SevenNet-l3i5 (machine-learned potential) gives Ca6SSe3Te2 [#12] an atomic volume of 28.0 Å³ per atom.